Calculated properties

formula  symmetry  case  theory  remark  result
InGaZnO4  P2/m  N–Si defect pair (NO–SiGa), ordered cations, at the O site with nearest neighbours 2 Ga + 2 Zn (d_avg = 2.03 Å), spin moment 1 μB in the +3 charge state and 0 μB in the +2 charge state  HSE06  the pair isn't bound at some charges  (+3/+2) level relative to the valence band maximum 0.66 eV; (+3/+2) level's depth below the conduction band minimum 2.36 eV
beta-Ga2O3  C2/m  Ca on Ga's site next to a vacancy of O, on the Ga site with 4 O neighbours at a mean 1.84 Å and the O site with 3 Ga neighbours at a mean 1.91 Å, net spin 2 μB at charge +3 and 1 μB at charge +2  HISS  this method missed its lab check  (+3/+2) level relative to the valence band maximum 0.92 eV; (+3/+2) level's depth below the conduction band minimum 4.47 eV
ordered Hf0.5Zr0.5O2  Pc  La at the Zr position (LaZr), spin magnetic moments of 1 and 0 μB in charge states 0 and -1, respectively  r2SCAN  the same atoms are lower as another defect; this method missed its lab check  (0/−1) level relative to the valence band maximum 0.15 eV; (0/−1) level's depth below the conduction band minimum 4.32 eV
baddeleyite-type HfO2  -  N–Ta defect pair (NO–TaHf), ground-state structure at each charge state q  r2SCAN  its two charges lie on unlike sites or axes; not checked against measurements  (0/−1) level relative to the valence band maximum 4.30 eV; d(ET − EV)/dp, 0/-1 level 20 meV/GPa; d[EC − ε(0/-1)]/dP -14 meV/GPa
GaAs  -  vacancy–H defect pair (v_As–H_i), spin magnetic moments of 1 and 0 μB in charge states +1 and 0, respectively  r2SCAN  one charge is never the lowest (negative U); this method missed its lab check  (+1/0) level relative to the valence band maximum 0.12 eV; (+1/0) level's depth below the conduction band minimum 0.84 eV
beta-Si3N4  -  Al–vacancy defect pair (AlSi–VN), N site type: 3 × Si at mean 1.73 Å, spin polarization 0 μB at q = 0 and 1 μB at q = -1  DD-r2SCAN  -  (0/−1) level relative to the valence band maximum 4.09 eV; (0/−1) level's depth below the conduction band minimum 2.86 eV
ordered Ga0.25Al0.75P  P-43m  Si at the P position (SiP), ordered alloy  G₀W₀@r2SCAN + r2SCAN relaxation energies  not converged with the cell's size; not checked against measurements  (0/−1) level relative to the valence band maximum 0.79 eV
CaF2  Fm-3m  Y on Ca's site next to interstitial F, in its lowest form at each charge  HSE06  not checked against measurements  (+1/0) level relative to the valence band maximum 1.41 eV; d(ET − EV)/dp, +1/0 level -20 meV/GPa; d[EC − ε(+1/0)]/dP 96 meV/GPa
an extra Ga atom in amorphous SiOₓ with x = 1.75  -  mean over cells' lowest sites  HSE06 on r2SCAN geometries  not checked against measurements; the glass is a bond-switching model  (+1/0) level relative to the valence band maximum 3.63 eV
ZrSiO4  I41/amd  N on O's site next to P on Si's site, in its lowest form at each charge  HSE06  not checked against measurements  (+1/0) level relative to the valence band maximum 1.69 eV; d(ET − EV)/dp, +1/0 level -6 meV/GPa; d[EC − ε(+1/0)]/dP 33 meV/GPa
bixbyite In2O3  Ia-3  C on O's site next to W on In's site, in its lowest form at each charge  HSE06  not checked against measurements  (+3/+1) level relative to the valence band maximum 1.81 eV
Si2N2O  Cmc21  Sb on Si's site, net spin 1 μB at charge -2 and 0 μB at charge -3, in a metastable form at charge -3  DD-r2SCAN  one charge is never the lowest (negative U); the same atoms are lower as another defect  (−2/−3) level relative to the valence band maximum 6.57 eV; (−2/−3) level's depth below the conduction band minimum 1.48 eV
alpha-quartz SiO2  P3221  Mg on Si's site next to P on Si's site, net spin 1 μB at charge +2 and 0 μB at charge +1  r2SCAN  it has rearranged away from the named sites; the spin is unsure; one charge would lose its carrier to a band; this method missed its lab check  (+2/+1) level relative to the valence band maximum -0.14 eV; (+2/+1) level's depth below the conduction band minimum 6.75 eV
Al7BN8  Cm  Cr at the B position (CrB), ordered alloy  r2SCAN with HSE06 band edges  less sure for a partly filled d or f shell; the host's gap may be too narrow; this method missed its lab check  (+2/+1) level relative to the valence band maximum 0.47 eV; (+2/+1) level's depth below the conduction band minimum 4.62 eV; (+1/0) level relative to the valence band maximum 2.38 eV; (+1/0) level's depth below the conduction band minimum 2.71 eV; (0/−1) level relative to the valence band maximum 3.37 eV; (0/−1) level's depth below the conduction band minimum 1.72 eV
corundum (Al2O3)  -  Ca–Cl defect pair (CaAl–ClO), ground-state structure at each charge state q  r2SCAN  not checked against measurements  (+1/0) level relative to the valence band maximum 0.23 eV; d(ET − EV)/dp, +1/0 level -4 meV/GPa; d[EC − ε(+1/0)]/dP 53 meV/GPa
hafnon (HfSiO4)  -  Si-on-Hf antisite defect (SiHf), spin magnetic moments of 1 and 0 μB in charge states -1 and -2, respectively  DD-r2SCAN  -  (−1/−2) level relative to the valence band maximum 6.44 eV; (−1/−2) level's depth below the conduction band minimum 2.14 eV
zinc-blende ZnS  -  Gd at the Zn position (GdZn)  HSE06 + a hydrogenic model with r2SCAN's band mass  the host's gap may be too narrow; this method missed its lab check; 4f levels left out  (+1/0) level relative to the valence band maximum 3.34 eV; (+1/0) level's depth below the conduction band minimum 0.04 eV
normal spinel MgAl2O4  -  W at the Mg position (WMg)  DD-RSH-CAM  spin-orbit coupling matters here, and is left out; less sure for a partly filled d or f shell; the host's gap may be too wide  (+1/0) level relative to the valence band maximum 6.76 eV; (+1/0) level's depth below the conduction band minimum 2.48 eV; (0/−2) level relative to the valence band maximum 7.93 eV; (0/−2) level's depth below the conduction band minimum 1.31 eV
ferroelectric SrBi2Ta2O9  -  Mn at the Bi position (MnBi)  HSE06  less sure for a partly filled d or f shell; the host's gap is unsure; this method missed its lab check  (+4/+3) level relative to the valence band maximum 0.30 eV; (+4/+3) level's depth below the conduction band minimum 3.45 eV; (+3/+1) level relative to the valence band maximum 0.70 eV; (+3/+1) level's depth below the conduction band minimum 3.06 eV; (+1/0) level relative to the valence band maximum 0.99 eV; (+1/0) level's depth below the conduction band minimum 2.77 eV
rhombohedral perovskite LaAlO3  -  Si at the O position (SiO)  r2SCAN with HSE06 band edges  not converged with the cell's size; r2SCAN misplaces the host's 4f levels; a charge may not be stable; the host's gap may be too narrow  (−1/−2) level relative to the valence band maximum 4.14 eV; (−1/−2) level's depth below the conduction band minimum 1.18 eV
ordered Ga0.5Al0.5Sb  P-4m2  Pb at the Al position (PbAl), ordered alloy  G₀W₀@r2SCAN + r2SCAN+rVV10 relaxation energies  spin-orbit coupling matters here, and is left out; not converged with the cell's size; not checked against measurements  (+1/0) level relative to the valence band maximum 1.00 eV
Ru on Se's site in free-standing monolayer 2H-MoSe2  -  -  r2SCAN+rVV10 + SOC  such values missed their lab check  (+1/0) level relative to the valence band maximum 0.15 eV; (+1/0) level's depth below the conduction band minimum 1.32 eV; Fermi-level position of the +1/0 charge-state transition, with the vacuum level as zero -5.33 eV; (0/−1) level relative to the valence band maximum 1.32 eV; (0/−1) level's depth below the conduction band minimum 0.15 eV; Fermi-level position of the 0/-1 charge-state transition, with the vacuum level as zero -4.16 eV
B-Nb2O5  -  Sc at the Nb position (ScNb)  HSE06  less sure for a partly filled d or f shell; the host's gap is unsure  (0/−2) level relative to the valence band maximum 1.25 eV; (0/−2) level's depth below the conduction band minimum 2.83 eV
ordered Mg0.25Zn0.75Se  P-43m  Sb at the Mg position (SbMg), ordered alloy  DD-RSH-CAM  -  (0/−1) level relative to the valence band maximum 3.00 eV; (0/−1) level's depth below the conduction band minimum 0.37 eV
ferroelectric LiTaO3  R3c  Ag at the Ta position (AgTa)  DD-RSH-CAM  less sure for a partly filled d or f shell; the carriers may be the host's own; a charge may not be stable  (+4/+3) level relative to the valence band maximum 2.02 eV; (+4/+3) level's depth below the conduction band minimum 4.52 eV
AlSb  F-43m  Bi on Al's site  HSE06  spin-orbit coupling matters here, and is left out; a charge may not be stable  (+2/+1) level relative to the valence band maximum 0.19 eV; (+2/+1) level's depth below the conduction band minimum 1.57 eV
an extra Ni atom in amorphous La2Si2O7  -  mean over cells' lowest sites  r2SCAN  not checked against measurements; a learned potential made the glass  (+3/+2) level relative to the valence band maximum 0.49 eV; (+2/+1) level relative to the valence band maximum 2.07 eV; (+1/0) level relative to the valence band maximum 3.20 eV; (0/−1) level relative to the valence band maximum 4.13 eV
ordered GeSe0.75S0.25  P-1  Ti at an interstitial site (Ti_i), ordered alloy  DD-RSH-CAM  a lower state may be missing; less sure for a partly filled d or f shell; this method missed its lab check  (+3/+2) level relative to the valence band maximum 0.47 eV; (+3/+2) level's depth below the conduction band minimum 0.94 eV; (+2/0) level relative to the valence band maximum 0.92 eV; (+2/0) level's depth below the conduction band minimum 0.49 eV; (0/−1) level relative to the valence band maximum 1.20 eV; (0/−1) level's depth below the conduction band minimum 0.21 eV
rutile TiO2  P4_2/mnm  Mo at the Ti position (MoTi), μ_tot(q = 0) = 2 μB, μ_tot(q = -1) = 3 μB, q = 0 in a metastable atomic configuration  r2SCAN  depends on the cell's size; this method missed its lab check  (0/−1) level relative to the valence band maximum 2.01 eV; (0/−1) level's depth below the conduction band minimum 0.20 eV
rutile MgF2  P42/mnm  Bi on Mg's site  DD-RSH-CAM  spin-orbit coupling matters here, and is left out; a charge may not be stable; the host's gap may be too wide  (−1/−2) level relative to the valence band maximum 12.16 eV; (−1/−2) level's depth below the conduction band minimum 2.06 eV; (−2/−3) level relative to the valence band maximum 12.37 eV; (−2/−3) level's depth below the conduction band minimum 1.84 eV
wurtzite AlN  P63mc  Ca on Al's site next to Si on Al's site, in its lowest form at each charge  HSE06  the spin is unsure; the pair may not be bound; not checked against measurements  (+2/+1) level relative to the valence band maximum 0.04 eV; d(ET − EV)/dp, +2/+1 level -5 meV/GPa; d[EC − ε(+2/+1)]/dP 48 meV/GPa
Ir atom inserted into amorphous TiO2  -  average of the lowest-energy sites of the cells  r2SCAN  not checked against measurements; a learned potential made the glass  (+3/+1) level relative to the valence band maximum 2.13 eV